Calculated properties

## the gas-phase ion-pair formation e⁻ + NsBu2 → CH3CH2CH(CH3)N⁺ (rearranged) + CH3CHCH2CH3⁻ + e⁻, parent molecule: di-sec-butylaminyl radical
CCSD(T)//ωB97X-D3(BJ) results
remark: not checked against measurements
thermodynamic threshold energy at 0 K: 9.60 eV

## gas-phase dissociative electron attachment e⁻ + InMe2(NSi2H6) → InMe(NSi2H6)⁻ + CH3
PBE0-D3(BJ)//ωB97X-D3(BJ) results
remark: not checked against measurements
thermodynamic threshold energy at 0 K: 0.55 eV

## the gas-phase dissociative ionization e⁻ + VS → V⁺ + S + 2 e⁻
CCSD(T)//ωB97X-D3(BJ) results
remark: not checked against measurements; a large triples correction
thermodynamic threshold energy at 0 K: 11.20 eV

## the gas-phase dissociative electron attachment e⁻ + MgCp(SH) → Mg(SH) + Cp⁻
PBE0-D3(BJ)//ωB97X-D3(BJ) results
remark: not checked against measurements
thermodynamic threshold energy at 0 K: 1.72 eV

## gas-phase DEA channel Mg(OAc)<sub>2</sub> + e⁻ → Mg(OAc) + OAc⁻
r2SCAN-D4//ωB97X-D3(BJ) results
remark: not checked against measurements
thermodynamic threshold energy at 0 K: 2.30 eV

## the gas-phase dissociative electron attachment e⁻ + MeCp → C6H6 (SMILES CC1=CC=C[C]1) + H⁻, parent molecule: methylcyclopentadienyl radical
ωB97M-V//ωB97X-D3(BJ) results
remark: not checked against measurements
thermodynamic threshold energy at 0 K: 4.12 eV

## the gas-phase dissociative electron attachment e⁻ + Y(MeCp)3 → Y(MeCp)2 + MeCp⁻
B2GP-PLYP-D3(BJ)//ωB97X-D3(BJ) results
remark: not checked against measurements
thermodynamic threshold energy at 0 K: 2.54 eV

## gas-phase dissociative ionization e⁻ + Mo(EtCp)(CO) → Mo(CO)⁺ + EtCp + 2 e⁻
r2SCAN-D4//ωB97X-D3(BJ) results
remark: not checked against measurements
thermodynamic threshold energy at 0 K: 10.46 eV

## gas-phase DEA reaction SF<sub>4</sub>Br + e⁻ → SF<sub>3</sub>Br⁻ + F
r2SCAN-D4//ωB97X-D3(BJ) results
remark: not checked against measurements; a species has a lower, rearranged form; the neutral has a lower form
thermodynamic threshold energy at 0 K: -0.80 eV

## PH<sub>2</sub>PH⁺ formation from gas-phase P<sub>2</sub>H<sub>4</sub> (e⁻ + P<sub>2</sub>H<sub>4</sub> → PH<sub>2</sub>PH⁺ + H + 2e⁻), parent molecule: diphosphane
CCSD(T)//ωB97X-D3(BJ) results
remark: not checked against measurements
thermodynamic threshold energy at 0 K: 11.19 eV

## SiFClBr⁺ formation from gas-phase SiFCl<sub>2</sub>Br (e⁻ + SiFCl<sub>2</sub>Br → SiFClBr⁺ + Cl + 2e⁻)
ωB97M-V//ωB97X-D3(BJ) results
remark: not checked against measurements
thermodynamic threshold energy at 0 K: 12.74 eV

## gas-phase dissociative ionization e⁻ + Me2SO → CH3S(O)CH2 + H⁺ + 2 e⁻, parent molecule: dimethyl sulfoxide
ωB97M-V//ωB97X-D3(BJ) results
remark: not checked against measurements
thermodynamic threshold energy at 0 K: 17.78 eV

## gas-phase dissociative ionization e⁻ + AlMe(OiPr) → AlMe + OiPr⁺ (rearranged) + 2 e⁻
r2SCAN-D4//ωB97X-D3(BJ) results
remark: not checked against measurements
thermodynamic threshold energy at 0 K: 9.24 eV

## the gas-phase dissociative ionization e⁻ + CH2FCl → CHFCl⁺ + H + 2 e⁻
ωB97M-V//ωB97X-D3(BJ) results
thermodynamic threshold energy at 0 K: 12.51 eV

## dissociative electron attachment to gas-phase MnH(CO)<sub>2</sub> producing MnH(CO)⁻ and CO
PBE0-D3(BJ)//ωB97X-D3(BJ) results
remark: not checked against measurements; a ground state's spin is unsure
thermodynamic threshold energy at 0 K: 0.16 eV

## dissociative ionization of gaseous AlH<sub>3</sub>(NH<sub>3</sub>) into AlH<sub>2</sub>(NH<sub>3</sub>) + H⁺ + 2 e⁻ by electron impact
B2GP-PLYP-D3(BJ)//ωB97X-D3(BJ) results
remark: not checked against measurements
thermodynamic threshold energy at 0 K: 17.25 eV